Relaxed structures from a DFT study of the etch step *RhBr2 + *Br → RhBr3(g) (the Rh is an adatom, and takes Br from the terrace) on Rh(111) with 4.0 Br per nm² on its terrace

They can include metastable forms and reference structures, such as a clean host or a free molecule. Learned potentials proposed many of the starting structures, and made any amorphous part.

A slab (Br3Rh64, net moment 2.3 μB), relaxed in r2SCAN+rVV10 with the first 32 atoms held:
67
Lattice="10.7142 0 0 -5.3571 9.2788 0 0 0 25" pbc="T T F"
Rh 0 1.546 6
Rh 2.679 1.546 6
Rh 5.357 1.546 6
Rh 8.036 1.546 6
Rh -1.339 3.866 6
Rh 1.339 3.866 6
Rh 4.018 3.866 6
Rh 6.696 3.866 6
Rh -2.679 6.186 6
Rh 0 6.186 6
Rh 2.679 6.186 6
Rh 5.357 6.186 6
Rh -4.018 8.506 6
Rh -1.339 8.506 6
Rh 1.339 8.506 6
Rh 4.018 8.506 6
Rh 1.339 0.773 8.187
Rh 4.018 0.773 8.187
Rh 6.696 0.773 8.187
Rh 9.375 0.773 8.187
Rh 0 3.093 8.187
Rh 2.679 3.093 8.187
Rh 5.357 3.093 8.187
Rh 8.036 3.093 8.187
Rh -1.339 5.413 8.187
Rh 1.339 5.413 8.187
Rh 4.018 5.413 8.187
Rh 6.696 5.413 8.187
Rh -2.679 7.732 8.187
Rh 0 7.732 8.187
Rh 2.679 7.732 8.187
Rh 5.357 7.732 8.187
Rh 0.001 0 10.337
Rh 2.677 0 10.337
Rh 5.357 -0.001 10.332
Rh 8.036 -0.001 10.332
Rh 1.339 2.316 10.333
Rh 0 4.636 10.33
Rh 2.679 4.636 10.33
Rh 5.36 4.639 10.331
Rh 8.033 4.639 10.331
Rh 4.018 2.305 10.384
Rh 6.696 2.333 10.358
Rh 9.375 2.305 10.384
Rh -4.018 6.972 10.362
Rh -1.354 6.956 10.359
Rh 1.339 6.976 10.354
Rh 4.032 6.956 10.359
Rh -0.025 1.573 12.525
Rh 2.704 1.573 12.525
Rh 5.329 1.56 12.52
Rh 8.064 1.56 12.52
Rh -1.311 3.871 12.489
Rh 1.339 3.897 12.488
Rh 3.99 3.871 12.489
Rh 6.696 3.854 12.506
Rh -2.635 6.197 12.525
Rh 0.009 6.176 12.491
Rh 2.67 6.176 12.491
Rh 5.313 6.197 12.525
Rh -4.018 8.492 12.512
Rh -1.331 8.485 12.487
Rh 1.339 8.459 12.521
Rh 4.01 8.485 12.487
Br 1.339 0.779 14.529
Br 6.696 0.762 14.525
Br 6.696 5.401 14.525

A slab (Br3Rh64, net moment 2.9 μB), relaxed in r2SCAN+rVV10 with the first 32 atoms held:
67
Lattice="10.7142 0 0 -5.3571 9.2788 0 0 0 25" pbc="T T F"
Rh 0 1.546 6
Rh 2.679 1.546 6
Rh 5.357 1.546 6
Rh 8.036 1.546 6
Rh -1.339 3.866 6
Rh 1.339 3.866 6
Rh 4.018 3.866 6
Rh 6.696 3.866 6
Rh -2.679 6.186 6
Rh 0 6.186 6
Rh 2.679 6.186 6
Rh 5.357 6.186 6
Rh -4.018 8.506 6
Rh -1.339 8.506 6
Rh 1.339 8.506 6
Rh 4.018 8.506 6
Rh 1.339 0.773 8.187
Rh 4.018 0.773 8.187
Rh 6.696 0.773 8.187
Rh 9.375 0.773 8.187
Rh 0 3.093 8.187
Rh 2.679 3.093 8.187
Rh 5.357 3.093 8.187
Rh 8.036 3.093 8.187
Rh -1.339 5.413 8.187
Rh 1.339 5.413 8.187
Rh 4.018 5.413 8.187
Rh 6.696 5.413 8.187
Rh -2.679 7.732 8.187
Rh 0 7.732 8.187
Rh 2.679 7.732 8.187
Rh 5.357 7.732 8.187
Rh 2.678 0.002 10.338
Rh 8.035 0.004 10.33
Rh -1.339 2.32 10.334
Rh 1.341 2.318 10.338
Rh 4.016 2.318 10.338
Rh 6.696 2.32 10.334
Rh -0.001 4.638 10.334
Rh 5.358 4.639 10.334
Rh -4.017 6.959 10.334
Rh -1.34 6.959 10.334
Rh 1.335 6.957 10.33
Rh 4.022 6.957 10.33
Rh 0.015 0.009 10.384
Rh 5.342 0.009 10.384
Rh -2.679 4.639 10.409
Rh 2.678 4.622 10.383
Rh -0.01 1.51 12.524
Rh 2.678 1.546 12.487
Rh 5.367 1.51 12.524
Rh 8.035 1.514 12.485
Rh -1.36 3.878 12.521
Rh 1.366 3.893 12.524
Rh 3.991 3.893 12.523
Rh 6.717 3.878 12.521
Rh -2.679 6.162 12.521
Rh 0.028 6.202 12.485
Rh 2.678 6.204 12.491
Rh 5.329 6.202 12.486
Rh -4.055 8.515 12.524
Rh -1.303 8.515 12.524
Rh 1.355 8.496 12.491
Rh 4.002 8.496 12.491
Br -0.001 3.094 14.529
Br 5.358 3.095 14.529
Br -2.678 7.73 14.529
